r2SCAN gives ordered Ba2CaSn0.5Ge0.5Te4 (C2/m) (remark: doubtful) a hole mass (harmonic mean over directions) of 0.695 m_e.
r2SCAN predicts that Br5InK4 (I4/m) has a hole mass (harmonic mean over directions) of 0.782 m_e.
PBEsol gives O8ScSi2Ta (I-4m2) a hole mass (harmonic mean over directions) of 2.487 m_e, a shear modulus (Hill average) of 111.0 GPa, a Young's modulus (Hill average) of 287.3 GPa, an elastic constant C11 of 423.6 GPa, an elastic constant C12 of 80.87 GPa and an elastic constant C13 of 153.5 GPa.
WC predicts that CaSnO3 (Cmcm) has a hole mass (harmonic mean over directions) of 1.070 m_e.
PBEsol gives CaH4KRb (I4mm) (remark: doubtful) a hole mass (harmonic mean over directions) of 1.898 m_e.
r2SCAN gives ZnCdSn2O6 (R32) a hole mass (harmonic mean over directions) of 1.810 m_e and a median energy of the optical transitions of 8.816 eV.
HSE06 gives AlHRbSb (R3m) (remark: doubtful) a hole mass (harmonic mean over directions) of 0.277 m_e.
PBEsol predicts that ordered Rb1.5K0.5ZnSn (Pm) has a hole mass (harmonic mean over directions) of 1.035 m_e.
rVV10 gives ordered HfSe0.5S1.5 (Pm) a hole mass (harmonic mean over directions) of 0.459 m_e, a shear modulus (Hill average) of 20.16 GPa, a Young's modulus (Hill average) of 51.30 GPa, an energy of mixing from HfS2 and HfSe2 in the R-3m structure of 1.686 meV/atom and a Poisson's ratio (Hill average) of 0.272.
PBEsol gives AsFePtSbZr2 (Cc) (remark: doubtful) a hole mass (harmonic mean over directions) of 1.130 m_e.
r2SCAN gives a two-dimensional crystal of Br2CoO3Sb2 (P-1) (1 ML) (remark: not the ground state) a hole mass (harmonic mean over directions) of 1.434 m_e and a largest spin moment on one atom of 2.541 μB.
rev-vdW-DF2 predicts that Br5Na3Tl2 (C2/m) has a hole mass (harmonic mean over directions) of 1.023 m_e.
TASK gives ordered Ca2Mg0.5Cd0.5PAs (Cm) a hole mass (harmonic mean over directions) of 0.738 m_e.
LDA gives Cd6SSe4Te (C2) (remark: doubtful: the gap is so narrow that the bands may be inverted) a hole mass (harmonic mean over directions) of 0.114 m_e.
TASK predicts that AgAsO4Zn (I-4) (remark: doubtful) has a hole mass (harmonic mean over directions) of 2.318 m_e.
r2SCAN predicts that ordered Cs0.25Li0.75Ta0.75Nb0.25S3 (R-3) (remark: doubtful) has a hole mass (harmonic mean over directions) of 0.145 m_e.
revTPSS predicts that GeMgN2 (I-42d) has a hole mass (harmonic mean over directions) of 0.531 m_e.
optB88-vdW gives ordered AgTe0.5SSe0.5 (Cmc21) a hole mass (harmonic mean over directions) of 1.098 m_e.
r2SCAN+D3(BJ) predicts that a two-dimensional crystal of InTe (R-3m) (number of layers: 2) has a hole mass (harmonic mean over directions) of 2.022 m_e.
MS1 predicts that ordered BaPbHf0.5Zr1.5O6 (P-4m2) (remark: doubtful) has a hole mass (harmonic mean over directions) of 1.599 m_e.
PBEsol gives ordered Zn1.5Cd0.5GaNO2 (P1) a hole mass (harmonic mean over directions) of 0.439 m_e and an energy of mixing from Zn2GaNO2 and Cd2GaNO2 in the Cmc21 structure of 8.020 meV/atom.
PBEsol predicts that Al3GaMn3O12Y (R-3) (remark: not the ground state) has a hole mass (harmonic mean over directions) of 2.458 m_e, a shear modulus (Hill average) of 125.8 GPa, a Young's modulus (Hill average) of 317.3 GPa, a highest zone-centre vibration of the computed cell of 677.4 cm⁻¹, a largest spin moment on one atom of 3.333 μB and an energy of mixing from YMn3Al4O12 and YMn3Ga4O12 in the Im-3 structure of 2.885 meV/atom.
PBEsol gives ordered In0.25Al0.75P0.5Sb0.5 (Cm) (remark: doubtful: the gap is so narrow that the bands may be inverted) a hole mass (harmonic mean over directions) of 0.185 m_e.
PBEsol predicts that FeSi-type OsSi (P213) (remark: doubtful: two programs disagree under PBEsol) has a hole mass (harmonic mean over directions) of 1.505 m_e.
HSE06 gives As2BeSi (Pmn21) (remark: doubtful) a hole mass (harmonic mean over directions) of 0.403 m_e.
r2SCAN gives F3Fr2HNi (Fmm2) (remark: doubtful) a hole mass (harmonic mean over directions) of 8.468 m_e.
PBEsol predicts that CdPbS3Sn (P3m1) has a hole mass (harmonic mean over directions) of 0.412 m_e, a shear modulus (Hill average) of 26.56 GPa, a Young's modulus (Hill average) of 70.45 GPa, an elastic constant C11 of 101.7 GPa and an elastic constant C12 of 51.29 GPa.
TASK gives AsNaS2 (C2/c) a hole mass (harmonic mean over directions) of 1.056 m_e.
PBEsol predicts that AgFr4Na3S4 (C2/m) has a hole mass (harmonic mean over directions) of 1.126 m_e and an energy of mixing from FrAgS and FrNaS in the Cmcm structure of -3.364 meV/atom.
vdW-DF-cx gives K3HSe2O8 (C2/m) a hole mass (harmonic mean over directions) of 2.717 m_e.
PBEsol gives Rb2Tl4TaNbSe8 (P-42m) a hole mass (harmonic mean over directions) of 0.519 m_e, a highest zone-centre vibration of the computed cell of 315.9 cm⁻¹ and a median energy of the optical transitions of 4.096 eV.
r2SCAN-L predicts that Cl4HNa5 (R-3m) has a hole mass (harmonic mean over directions) of 2.995 m_e.